First-principles data

- monoclinic (P21/c) HfO2 with Sr on 3.12% of the cation sites and compensating vacancies on 1.56% of the O sites, clamped to the polar phase's (001) plane at +3% biaxial strain, in its own lowest orientation, one quasi-random Hf31SrO63 cell: r2SCAN+rVV10 ECN of Sr 5.7, mean Sr bond length 2.391 angstrom, ECN of Hf 6.5, mean Hf bond length 2.127 angstrom, ECN of O 3.4, mean O bond length 2.132 angstrom